Simulation summary

compound  space group  theory  result  expt.
La2Se3  Pnma  r2SCAN+rVV10 shifted to the HSE06 gap  real part of the refractive index for E ∥ a at 589 nm 3.20; index of refraction along b at a wavelength of 589 nm 3.17; refractive index n in the crystallographic c direction at λ = 589 nm 3.26  -
NiScGaO4  Imma  r2SCAN+U shifted to the HSE06 gap  real part of the refractive index for E ∥ a at 589 nm 1.99; index of refraction along b at a wavelength of 589 nm 2.02; refractive index n in the crystallographic c direction at λ = 589 nm 2.01  -
C₂LiO₆Sc  R3̄, no. 148  r2SCAN shifted to the HSE06 gap  ordinary refractive index at 589 nm 1.81; refractive index n in the crystallographic c direction at λ = 589 nm 1.60  -
CaF₄Mg  Cmc2₁, no. 36  r2SCAN shifted to the HSE06 gap  real part of the refractive index for E ∥ a at 589 nm 1.43; index of refraction along b at a wavelength of 589 nm 1.42; refractive index n in the crystallographic c direction at λ = 589 nm 1.43  -
Na₃O₆SmTm₂  C2/m, no. 12  r2SCAN shifted to the HSE06 gap  RI (λ = 589 nm, ⊥ ab plane) 1.78; real part of the refractive index for E ∥ a at 589 nm 1.88; index of refraction along b at a wavelength of 589 nm 1.88  -
As₄Bi₆CaO₂₀  P1̄, no. 2  r2SCAN shifted to the HSE06 gap + spin-orbit coupling  refractive index for 589 nm light polarised at an angle of 23° to the b-axis 2.14; index of refraction at 63° to the a-axis for a wavelength of 589 nm 2.18; refractive index at 589 nm at 37° to the c axis 2.20  -
C₁₇H₁₉NO₂S  Cc, no. 9  r2SCAN+rVV10 shifted to the HSE06 gap  index of refraction at 30° to the a-axis for a wavelength of 589 nm 1.73; index of refraction along b at a wavelength of 589 nm 1.74; refractive index at 589 nm at 55° to the c axis 2.12  -
Sr2CrSbO6  C2/m  r2SCAN+U shifted to the HSE06 gap  refractive index for 589 nm light polarised at an angle of 8° to the b-axis 2.00; refractive index at 589 nm nearly parallel to a* 2.00; refractive index at 589 nm at 8° to the c axis 2.01  -
AlBa₃P₃  Pnma, no. 62  r2SCAN+rVV10 shifted to the HSE06 gap  real part of the refractive index for E ∥ a at 589 nm 3.32; index of refraction along b at a wavelength of 589 nm 3.50; refractive index n in the crystallographic c direction at λ = 589 nm 3.42  -
Al₄Na₂O₁₆Si₄Sr  Iba2, no. 45  r2SCAN shifted to the HSE06 gap  real part of the refractive index for E ∥ a at 589 nm 1.55; index of refraction along b at a wavelength of 589 nm 1.56; refractive index n in the crystallographic c direction at λ = 589 nm 1.56  refractive index 1.574 (stronalsite, at 589 nm, greatest principal value)
BaFe2O(BO3)2  R32  r2SCAN+U shifted to the HSE06 gap  ordinary refractive index at 589 nm 1.69; refractive index n in the crystallographic c direction at λ = 589 nm 1.76  -
CaCoN  P4/mmm, no. 123  r2SCAN shifted to the HSE06 gap  ordinary refractive index at 589 nm 2.46; refractive index n in the crystallographic c direction at λ = 589 nm 5.61  -